Simulation summary

amorphous Al2O3 with 7.2 OH/nm², dicarbonyl(methylcyclopentadienyl)(nitrosyl)molybdenum adsorbed on a full inhibitor layer of aniline (bound by aniline + OH* → C6H6N* + H2O; 4.5 per nm²), A = 1.11 nm² per cell by transition-state theory on optB88-vdW//r2SCAN+rVV10 (remark: not checked against measurements; one patch of a glass that a learned potential made; the slab has a lower form; with estimated vibrations) -> log10(k_des/s⁻¹) for molecular desorption at 150 °C 10.2, log10(k_des/s⁻¹) for molecular desorption at 250 °C 11.7, log10(k_des/s⁻¹) for molecular desorption at 350 °C 12.6
amorphous SiO2 with a methylated surface, used as a model of SiOCH, having 2.8 Si-CH3 and 1.4 OH per square nanometer, H2 adsorbed on a full inhibitor layer of hexamethyldisilazane (bound by SiMe3(NHSiMe3) + H* → SiC3H9* + SiC3H11N; 0.7 per nm²), A = 1.45 nm² per cell by transition-state theory on optB88-vdW//r2SCAN+rVV10 (remark: r2SCAN+rVV10 missed its lab check on layers' densities and losses; one patch of a glass that a learned potential made; the slab may have a lower form) -> log10(k_des/s⁻¹) for molecular desorption at 150 °C 12.6, log10(k_des/s⁻¹) for molecular desorption at 250 °C 12.6, log10(k_des/s⁻¹) for molecular desorption at 350 °C 12.7, log10(k_des/s⁻¹) for molecular desorption at 450 °C 12.6
bare (110) face of tungsten, Mo(CO)6 adsorbed on a full inhibitor layer of acetic acid (bound by AcOH → C2H3O2* + ½ H2; 7.4 per nm²), A = 1.48 nm² per cell by transition-state theory on optB88-vdW//r2SCAN+rVV10 (remark: not checked against measurements; with estimated vibrations) -> log10(k_des/s⁻¹) for molecular desorption at 150 °C 12.1, log10(k_des/s⁻¹) for molecular desorption at 250 °C 12.9
amorphous HfO2 with 6.7 OH per nm², (cyclopentadienyl)tris(dimethylamido)hafnium adsorbed on a full inhibitor layer of isopropanol (bound by iPrOH + OH* → C3H7O* + H2O; 5.0 per nm²), 1.19 nm² cell by transition-state theory on rev-vdW-DF2//r2SCAN+rVV10 (remark: not checked against measurements; one patch of a glass that a learned potential made; with estimated vibrations) -> log10(k_des/s⁻¹) for molecular desorption at 150 °C 12.2
amorphous Ta2O5 with 4.7 OH/nm², tricarbonyl(trimethylenemethane)ruthenium adsorbed on a full inhibitor layer of ethanol (bound by EtOH + OH* → C2H5O* + H2O; 4.7 per nm²), A = 1.27 nm² per cell by transition-state theory on HSE06-D3(BJ)//r2SCAN+rVV10 (remark: not checked against measurements; one patch of a glass that a learned potential made; the slab has a lower form; with estimated vibrations) -> log10(k_des/s⁻¹) for molecular desorption at 150 °C 12.3
a-Si3N4 with 4.3 NH2/nm² and 4.3 NH/nm², tetrakis(dimethylamido)hafnium adsorbed on a full inhibitor layer of trichloro(propyl)silane (bound by Si(nPr)Cl3 + H* → SiC3H7Cl2* + HCl; 2.6 per nm²), less one molecule per cell,, A = 1.16 nm² per cell by transition-state theory on ωB97M-V//r2SCAN+rVV10 (remark: not checked against measurements; a better pose may have been missed; one patch of a glass that a learned potential made; the slab has a lower form; with estimated vibrations) -> log10(k_des/s⁻¹) for molecular desorption at 150 °C 11.9
bare (0001) face of ruthenium, tetrakis(ethylmethylamido)hafnium adsorbed on a full inhibitor layer of (dimethylamino)trimethylsilane (bound by SiMe3(NMe2) → SiC5H14N* + ½ H2; 1.9 per nm²), A = 1.57 nm² per cell by transition-state theory on optB88-vdW//r2SCAN+rVV10 (remark: not checked against measurements; with estimated vibrations) -> log10(k_des/s⁻¹) for molecular desorption at 150 °C 11.3, log10(k_des/s⁻¹) for molecular desorption at 250 °C 13.0
Si(100)-(2×1) with Cl-Si-Si-Cl surface dimers (one Cl per dimer atom), Si2H6 adsorbed, A = 1.18 nm² per cell by transition-state theory on HSE06-D3(BJ)//r2SCAN+rVV10 (remark: not checked against measurements; a lower, reacted state exists) -> log10(k_des/s⁻¹) for molecular desorption at 150 °C 12.5, log10(k_des/s⁻¹) for molecular desorption at 250 °C 12.9
bare TiN(100), (benzene)(1,3-cyclohexadiene)ruthenium adsorbed on a full inhibitor layer of aniline (bound by aniline → C6H6N* + ½ H2; 4.5 per nm²), 1.78 nm² cell by transition-state theory on r2SCAN+rVV10 (remark: not checked against measurements; with estimated vibrations) -> log10(k_des/s⁻¹) for molecular desorption at 150 °C 12.3
bare (111) face of copper, (cyclopentadienyl)tris(dimethylamido)hafnium adsorbed on a full inhibitor layer of 1,3-dimethylimidazol-2-ylidene (bound by IMe → C5H7N2* + ½ H2; 3.4 per nm²), A = 1.48 nm² per cell by transition-state theory on rev-vdW-DF2//r2SCAN+rVV10 (remark: not checked against measurements; with estimated vibrations) -> log10(k_des/s⁻¹) for molecular desorption at 150 °C 12.1